formula & case & functional & remark & quadrupole coupling eQVzz/h of ²⁷Al [MHz] & field-gradient asymmetry η & net spin on the atom (in its Voronoi cell) [electrons] & net s spin on the atom (in its PAW sphere) [electrons] & net p spin on the atom (in its PAW sphere) [electrons] & net d spin on the atom (in its PAW sphere) [electrons] \\
\hline
wurtzite aluminum nitride & oxygen-oxygen pair (O$_{N}$–O$_{N}$), charge -1, spin 1/2, about C1 symmetry, nucleus: Al with 3 N at 1.94 to 1.98 Å and 1 Al at 2.54 Å, 3.0 Å from the atom with the most spin & DFT-HSE06 & this charge is never the stable one & -9.33 & 0.38 & 0.162 & -0.007 & 0.021 & 0.022 \\